DFT results

Calculations on the tetragonal (P42/nmc) phase of ZrO2 doped with Sc on 6.25% of cation sites, with 1.56% of the O sites vacant for charge compensation (epitaxially strained to the (001) plane of the polar phase at +1% biaxial strain, in its own lowest-energy orientation, single Zr30Sc2O63 SQS) with DFT (LDA) (remark: the same calculation in r2SCAN+rVV10 missed its lab check) yield an energy relative to the polar orthorhombic Pca2_1 film of 18.2 meV per formula unit.
Calculations on the reaction Ru(C2H5)Cp(CO)2* + H* → RuCp(CO)2* + C2H6* on Ru(0001) precovered with 7.5 H per nm² (A = 1.59 nm²) with harmonic transition-state theory on optB88-vdW//rev-vdW-DF2 (remark: the same calculation in rev-vdW-DF2 missed its lab check on clean surfaces' barriers; the path may rise further; only an estimate, as no saddle converged; may be too fast, as any rise to the separated fragments isn't counted) yield a log10 of the site-normalized forward rate constant in s⁻¹ at unit coverages, 200 °C of 2.0, a log10 of the site-normalized forward rate constant in s⁻¹ at unit coverages, 300 °C of 4.1 and a log10 of the site-normalized forward rate constant in s⁻¹ at unit coverages, 400 °C of 5.5.
Calculations on an O vacancy with added 2 H near the interface of amorphous SiO2 on amorphous InGaZnO4 (model 2) (2.3 Å into the amorphous InGaZnO4 from interface 1) with DFT (r2SCAN) (remark: one site in one model; the defect moves or rebonds away from this site; an unsure charge correction; a lower structure may be missing; the passivant doesn't stay bonded at the defect; its depth differs with its charge; not checked against measurements) yield a H binding energy, positive when bound, referenced to 2 separate H_i 5.0 Å into a-InGaZnO4, EF at the VBM of a-InGaZnO4 of 0.55 eV, an Eb (positive = bound) vs. 2 isolated interstitial H atoms 5.0 Å into a-InGaZnO4, EF at midgap of a-InGaZnO4 of 0.55 eV and a H binding energy, positive when bound, referenced to 2 separate H_i 5.0 Å into a-InGaZnO4, EF at the CBM of a-InGaZnO4 of 0.55 eV.
Calculations on a free-standing (011) film of 12 cation layers cut from polar orthorhombic (Pca21) ZrO2 (polar axis c, bare, faces named by its polarization as cut) with r²SCAN+rVV10 (remark: not checked against measurements; the film left that phase as it relaxed, and what it became depends on the search) yield a separation of cation layers 1 and 2 (layer 1 at the face with positive polarization charge) of 1.138 angstrom, a separation of cation layers 2 and 3 (layer 1 at the face with positive polarization charge) of 2.495 angstrom, a separation of cation layers 3 and 4 (layer 1 at the face with positive polarization charge) of 1.308 angstrom, a separation of cation layers 4 and 5 (layer 1 at the face with positive polarization charge) of 2.348 angstrom, a separation of cation layers 5 and 6 (layer 1 at the face with positive polarization charge) of 1.369 angstrom and a separation of cation layers 6 and 7 (layer 1 at the face with positive polarization charge) of 2.310 angstrom.
With harmonic transition-state theory on optB88-vdW//rev-vdW-DF2, we obtain for CH3OH(ads) → CH3O(ads) + H(ads) on Si-terminated C54-phase TiSi2(111) (remark: the same calculation in rev-vdW-DF2 missed its lab check on barriers) a log10 kf(200 °C) in s⁻¹ of 10.0, a log10 kf(300 °C) in s⁻¹ of 10.5, a log10 kf(400 °C) in s⁻¹ of 10.9, a base-10 logarithm of the per-site reverse rate constant in s⁻¹ at 300 °C and unit coverages of 2.7 and a log10 of the reactive sticking coefficient at 300 °C of -1.9.
Calculations on the reaction SiClN(CH3)2* → SiN(CH3)2* + Cl* on Si-terminated tetragonal MoSi2(112) with harmonic transition-state theory on rev-vdW-DF2 (remark: this method missed its lab check on barriers) yield a log10 kf(200 °C) in s⁻¹ of 8.3, a log10 kf(300 °C) in s⁻¹ of 9.1, a log10 kf(400 °C) in s⁻¹ of 9.6 and a base-10 logarithm of the per-site reverse rate constant in s⁻¹ at 300 °C and unit coverages of 7.6.
Calculations on an O atom (bonded to 4 In at 2.13 to 2.30 Å) in amorphous mixed oxide of indium, gallium and zinc in the atomic proportions 4:1:1 (pristine structure from quench run 3) with LAK on r²SCAN geometries (remark: such values missed their lab check; a learned potential made the glass) yield a nuclear quadrupole coupling constant C_Q of ¹⁷O of -2.26 MHz.
With DFT (r2SCAN), we obtain for Gd-doped wurtzite GaN with Gd on 8.33% of cation sites (uniform switching path through layered-hexagonal, (0001) film, ε_biax = -3%, one quasirandom Ga44Gd4N48 cell) (remark: not checked against measurements) an activation barrier for ferroelectric switching of 570.1 meV per formula unit and an energy of the switched state relative to the initial state, with the dopant sites unchanged of 0.3 meV per formula unit.
With HSE06 on r²SCAN geometries, we obtain for a Ga atom (with a share of the trapped electrons; neighbours O at 1.82, 1.87 and 1.94 Å; nearest metal In at 2.57 Å; 2.69 Å from the defect) at an O vacancy holding one H (charge -1; as H on metal; the missing O was bonded to 1 In, 1 Ga and 2 Zn; nearest metals Zn at 1.9 Å, Zn at 2.1 Å, In at 2.7 Å, Ga at 2.7 Å and Zn at 3.1 Å) in amorphous InGaZnO4 (remark: such values missed their lab check; a learned potential made the glass; metals trap two of the electrons, and in HSE06 such forms are almost never as stable as charge +1; the sign means little, as η is near 1) a ⁷¹Ga QCC (C_Q) of -21.3 MHz and a quadrupolar asymmetry parameter ηQ of 0.89.
With LAK on r²SCAN geometries, we obtain for an O vacancy (charge +1; the missing O was bonded to 1 In and 3 Zn; nearest metals In at 1.7 Å, Zn at 2.2 Å, Zn at 2.4 Å, Zn at 2.9 Å and Zn at 3.3 Å) in amorphous In-Zn oxide (In:Zn = 1:1) (remark: not checked against measurements; a learned potential made the glass; it may ionize in a larger cell; this form is never the stable one in HSE06) an RMS field spread σB of the whole In, Ga and H EPR hyperfine pattern about its center of gravity of 374.2 mT, a standard deviation of the full EPR spectrum due to In, Ga and H hyperfine splittings excluding the largest-contributing nucleus of 7.8 mT and a spin participation ratio (as a fraction of a cell of about 160 atoms) of 0.051.
With PBE0-D3(BJ)//ωB97X-D3(BJ), we obtain for the gas-phase ligand exchange TaCl5 + AlI3 → TaCl4I + AlClI2 (remark: not checked against measurements) a ΔrH(298 K) of 4.7 kJ/mol.
Calculations on the reaction [C7H17NO2Si]H* + HfCl4 → [C7H17NO2Si]HfCl3* + HCl at a full inhibitor layer of (3-aminopropyl)triethoxysilane (bound by APTES + H* → SiC7H18NO2* + C2H6O; 1.4 per nm²) on amorphous SiO2 with 4.1 OH/nm² (supercell area 1.45 nm², p_gas = 10 Pa) with transition-state theory on HSE06-D3(BJ)//r²SCAN+rVV10 (remark: not checked against measurements; from a constrained structure, not a true saddle; one patch of a glass that a learned potential made; the products lie above the transition state; the slab has a lower form; with estimated vibrations) yield a log k (base 10, k in s⁻¹) for the surface reaction from the adsorbed state at 250 °C of 2.8.
Calculations on vacant O site in amorphous In–Ga–Zn oxide (In:Ga:Zn = 2:1:1) (simulation cell of 171 atoms, sample ID 8) with DD-PBE0 + transition-state theory with r²SCAN prefactors (remark: a learned potential made the glass; not checked against measurements) yield a log10 diffusion coefficient (cm²/s) of the defect with charge +2 at T = 100 °C of -23.4, a log10 diffusion coefficient (cm²/s) of the defect with charge +2 at T = 200 °C of -18.9, a log10 diffusion coefficient (cm²/s) of the defect with charge +2 at T = 300 °C of -16.0 and a log10 diffusion coefficient (cm²/s) of the defect with charge +2 at T = 400 °C of -14.0.
With DFT (r2SCAN), we obtain for an In atom (bonded to 4 O and 1 H; to 5 O without the defect; 1.98 Å from the defect) at an O vacancy holding one H (charge +1; as H on metal; the missing O was bonded to 1 In and 4 Zn; nearest metals Zn at 1.8 Å, Zn at 2.2 Å, In at 2.2 Å, Zn at 2.6 Å and Zn at 2.7 Å) in a-In-Zn-O (cation ratio In:Zn = 1:5) (remark: not checked against measurements; a learned potential made the glass; without the cell's charged background, about 0.2 eV higher per unit of positive charge; with the core hole its sign may differ) an initial-state contribution to the In 1s binding energy shift from the average over In atoms in the defect-free film of 0.33 eV and an In 1s binding energy shift in the initial-state approximation, relative to the same atom without the defect of -0.05 eV.
Calculations on S trapped at a vacancy of Al in CuAl2 [I4/mcm] (S next to 4 Al and 2 Cu, including the vacancy's formation, S taken from H2S with release of H2, removed Al referred to the pure element) with RPBE on rescaled r²SCAN geometries (remark: not checked against measurements) yield an E_sol (no ZPE) of 0.83 eV and a dissolution energy with r2SCAN zero-point correction of 0.74 eV.
Calculations on the gas-phase ion-pair formation e⁻ + GaMeBr2 → GaBr2⁻ + CH3⁺ + e⁻ with CCSD(T)//ωB97X-D3(BJ) (remark: not checked against measurements) yield a thermochemical threshold at 0 K of 9.80 eV.
With HSE06 on r²SCAN geometries, we obtain for an O atom (bonded to 3 In and 1 Ga at 1.91 to 2.20 Å) in a-In-Ga-O (cation ratio In:Ga = 3:1) (pristine structure from quench run 3) (remark: such values missed their lab check; a learned potential made the glass; the sign means little, as η is near 1) a nuclear quadrupole coupling constant C_Q of ¹⁷O of 2.53 MHz.
With binary-encounter-Bethe (BEB) theory on Hartree-Fock orbitals with an ωB97M-V threshold, we obtain for gaseous Mg(OH)(OiPr) (name: hydroxo(isopropoxo)magnesium) (remark: not checked against measurements) a total electron ionization (EI) cross-section maximum of 14.3 Å² and an electron energy E_max at peak ionization cross section of 78 eV.
Calculations on the reaction ReBr4(g) → ReBr3(g) + Br(g) with r²SCAN-D4//ωB97X-D3(BJ) (remark: not checked against measurements) yield a BDE(0 K) of 2.94 eV.
With binary-encounter-Bethe (BEB) theory on Hartree-Fock orbitals with an ωB97M-V threshold, we obtain for gaseous Zr(NEt2)2 (name: bis(diethylamido)zirconium) (remark: not checked against measurements; its ionization threshold is unsure; Hartree-Fock's electronic state may differ from DFT's; a ground state's spin is unsure; spin-contaminated) a total cross section for ionization by electron impact at 50 eV of 29.6 Å², a total cross section for ionization by electron impact at 70 eV of 31.2 Å², a total cross section for ionization by electron impact at 100 eV of 30.2 Å², a total cross section for ionization by electron impact at 200 eV of 23.8 Å², a total cross section for ionization by electron impact at 500 eV of 13.9 Å² and a total cross section for ionization by electron impact at 1000 eV of 8.41 Å².
With LAK on r²SCAN geometries, we obtain for an O atom (bonded to 3 In and 1 Ga at 1.97 to 2.20 Å) in amorphous In-Ga-Zn oxide (In:Ga:Zn = 10:1:1) (defect-free, quenched sample 3) (remark: such values missed their lab check; a learned potential made the glass; the sign means little, as η is near 1) a nuclear quadrupole coupling constant C_Q of ¹⁷O of -1.40 MHz.
Calculations on a Zn atom (bonded to 4 O; 3.85 Å from the defect) at an O vacancy (charge 0; the missing O was bonded to 2 In and 2 Zn; nearest metals In at 1.6 Å, Zn at 1.8 Å, Zn at 2.1 Å, In at 2.3 Å and Ga at 3.7 Å) in amorphous In-Ga-Zn oxide (In:Ga:Zn = 5:1:6) with LAK on r²SCAN geometries (remark: such values missed their lab check; a learned potential made the glass; the sign means little, as η is near 1) yield a C_Q(⁶⁷Zn) of -19.9 MHz.
With PBEsol + defect scattering theory, we obtain for nickel displaced off-center from the zirconium lattice site in zirconium disilicide (ZrSi2) [No. 63] (remark: not checked against measurements) a Tr(Δρ0)/(3c) (c → 0) of 57.3 μΩ cm per at.%.
Calculations on gaseous BCl2(AsH3) (name: (arsine)dichloroboron) with binary-encounter-Bethe (BEB) theory on Hartree-Fock orbitals with an ωB97M-V threshold (remark: not checked against measurements) yield a Maxwellian-averaged ionization rate coefficient at an electron temperature of 2 eV of 9.9e-16 m³/s, a Maxwellian-averaged ionization rate coefficient at an electron temperature of 3 eV of 4.9e-15 m³/s, a Maxwellian-averaged ionization rate coefficient at an electron temperature of 5 eV of 2.4e-14 m³/s and a Maxwellian-averaged ionization rate coefficient at an electron temperature of 10 eV of 1.1e-13 m³/s.
With PBEsol on HSE06 geometries, we obtain for an Al substitutional neighboring a C interstitial defect in diamond cubic silicon (charge 0, spin 1/2, about C2v symmetry, nucleus: Si with 4 Si at 2.35 to 2.36 Å, 8.95 Å from the atom with the most spin, mean of 4 alike) (remark: rough, as it's sensitive to the k-mesh; the isotropic part lacks core polarization) an A_iso(²⁹Si) of -5.50 MHz and an anisotropic HF interaction constant b for ²⁹Si (defined by A∥ = a + 2b) of -0.23 MHz.
With transition-state theory on r²SCAN+rVV10, we obtain for the reaction C3H7Cl2Si* + H* → C3H8 + Cl2Si* at a full inhibitor layer of trichloro(propyl)silane (bound by Si(nPr)Cl3 + H* → SiC3H7Cl2* + HCl; 2.5 per nm²) on amorphous HfO2 with 6.7 OH/nm² (supercell area of 1.19 nm²) (remark: this method missed its lab check on layers' densities and losses; a lower path may exist; one patch of a glass that a learned potential made; the loss may only thin the layer; with estimated vibrations) a log10 of the net turnover frequency in s⁻¹ at 150 °C, neglecting competing reactions of -15.4, a log10 of the net turnover frequency in s⁻¹ at 250 °C, neglecting competing reactions of -10.0, a log10 of the net turnover frequency in s⁻¹ at 350 °C, neglecting competing reactions of -6.4 and a log10 of the net turnover frequency in s⁻¹ at 450 °C, neglecting competing reactions of -3.8.
With r²SCAN molecular dynamics, we obtain for one impact of a neutral 5 eV Ar atom on graphite(0001) (incident at 60° from the normal, on a line that passes 1.38 Å from C at the top and 1.31 Å from C at the top, slab at 0 K, depths below the host's highest atom, negative above it) (remark: the total energy wasn't well conserved; one trajectory, not a mean) a kinetic energy of the substrate at t = 1.3 fs of 0.00 eV, a kinetic energy of the substrate at t = 15.6 fs of 0.01 eV, a kinetic energy of the substrate at t = 28.6 fs of 0.03 eV, a kinetic energy of the substrate at t = 41.6 fs of 0.10 eV, a kinetic energy of the substrate at t = 57.2 fs of 0.31 eV and a kinetic energy of the substrate at t = 72.8 fs of 0.49 eV.
With RPBE, we obtain for carbon interstitial at the coincident-site interface joining B20 CoSi(001) to the Ti-terminated TiN(111) face (one impurity atom per 1.15 nm², near-coincidence match of 6:15 surface cells, in-plane rotation 0°, misfit accommodated by straining TiN 1.5% and -2.4%) (remark: the same calculation in r2SCAN missed its lab check; an idealized interface, with no sites tried inside the TiN; the interface was relaxed in a higher electronic state; the conductor would break within itself first) an effect of solute on work of separation, per solute atom, Rice-Wang (positive = cohesion-enhancing, negative = embrittling), CoSi-side fracture surface carrying the solute of 1.16 eV.
Calculations on the reaction Et2S → C4H9S* + H* (by C-H scission, with the H going to the surface's N; Et2S = diethyl sulfide) on bare TiN(100) (1.16 nm² cell, gas at 10 Pa) with transition-state theory on optB88-vdW//r²SCAN+rVV10 (remark: r2SCAN+rVV10 missed its lab check on sticking probabilities; with estimated vibrations) yield a log k (base 10, k in s⁻¹) for the surface reaction from the adsorbed state at 250 °C of 2.8.
With HSE06-D3(BJ)//r²SCAN+rVV10, we obtain for the reaction C2H5O* → C2H4 + OH* at a full inhibitor layer of ethanol (bound by EtOH + OH* → C2H5O* + H2O; 3.4 per nm²) on a-MoO3 surface (4.1 OH nm⁻²) representing the native oxide of molybdenum (supercell area of 1.46 nm²) (remark: r2SCAN+rVV10 missed its lab check on layers' densities and losses; from a constrained structure, not a true saddle; one patch of a glass that a learned potential made) a reaction barrier of 1.62 eV.
With B3LYP-D4/C-PCM, we obtain for aqueous In(OH)2(H2O)-PH2 (before any attack on the bond shown by the dash) a r(In–P_leaving) of 2.504 angstrom.
Calculations on a missing B atom neighboring a missing N atom in boron nitride (BN) [No. 216] (charge +2, spin 1, about C3v symmetry, nucleus: N with 4 B at 1.56 to 1.58 Å, 2.47 Å from the atom with the most spin, mean of 3 alike) with hybrid DFT (HSE06) yield an isotropic part of the nitrogen-14 hyperfine tensor of 2.78 MHz, a ¹⁴N dipolar HFCC A_dip (A∥ = A_iso + 2A_dip) of 1.05 MHz, a quadrupolar coupling constant CQ for nitrogen-14 of 0.15 MHz, an electric field gradient asymmetry parameter of 0.24, a net unpaired spin inside the atomic Voronoi polyhedron of 0.032 electrons and an atomic s spin population ρs (PAW sphere) of 0.002 electrons.